Simulation summary

At the r2SCAN meta-GGA level, rhombohedral SrO2 (No. 148) shows a high-frequency dielectric constant ε∞ (r2SCAN) of 2.39.
At the r2SCAN meta-GGA level, cubic Li6Mg6GaAlP8 (No. 216) shows a high-frequency dielectric constant ε∞ (r2SCAN) of 6.44.
According to r2SCAN meta-GGA, AlN (P63/mmc) has a high-frequency dielectric constant ε∞ (r2SCAN) of 4.87. Experiment gives AlN (P63mc) an electronic permittivity of 4.6.
At the r2SCAN meta-GGA level, orthorhombic Rb2GeF6 (No. 43) shows a high-frequency dielectric constant ε∞ (r2SCAN) of 1.89.
At the r2SCAN meta-GGA level, antifluorite K2O (Fm-3m) shows a high-frequency dielectric constant ε∞ (r2SCAN) of 2.93.
At the r2SCAN meta-GGA level, rhombohedral NbO2F (No. 146) shows a high-frequency dielectric constant ε∞ (r2SCAN) of 3.23.
At the r2SCAN meta-GGA level, cubic MgSe (No. 216) shows a high-frequency dielectric constant ε∞ (r2SCAN) of 3.31. Experimentally, MgSe (rock-salt, Fm-3m) has an electronic permittivity of 5.95.
According to r2SCAN meta-GGA, cubic Ca2SnS4 (No. 227) has a high-frequency dielectric constant ε∞ (r2SCAN) of 5.16.
At the r2SCAN meta-GGA level, monoclinic LuMoO4F (No. 14) shows a high-frequency dielectric constant ε∞ (r2SCAN) of 3.54.
At the r2SCAN meta-GGA level, orthorhombic Ca3N2 (No. 62) shows a high-frequency dielectric constant ε∞ (r2SCAN) of 6.14.
At the r2SCAN meta-GGA level, hexagonal AgAlO2 (No. 194) shows a high-frequency dielectric constant ε∞ (r2SCAN) of 5.31.
According to r2SCAN meta-GGA, orthorhombic LaF3 (No. 59) has a high-frequency dielectric constant ε∞ (r2SCAN) of 2.97.